With r²SCAN, we obtain for BaSbO3 in R3 a lowest optical phonon at the zone centre (negative if imaginary) of -98.86 cm⁻¹.